First-principles data

Calculations on a Zn atom (bonded to 4 O at 1.88 to 2.47 Å) in amorphous InGaZnO4 quenched at 270 K/ps (quenched structure 3, no defects) with r2SCAN (remark: such values missed their lab check; a learned potential made the glass) yield a ⁶⁷Zn NMR quadrupolar coupling parameter C_Q of 44.9 MHz and an electric field gradient asymmetry parameter of 0.49.